Simulation summary

r2SCAN gives Cu<sub>4</sub>As<sub>7</sub>TeO<sub>24</sub> (space group C2, No. 5) a bulk modulus of 143 GPa. r2SCAN+U gives NaCrGe2O6 (space group C2/c) a shear modulus of 56 GPa and a Young's modulus of 141 GPa.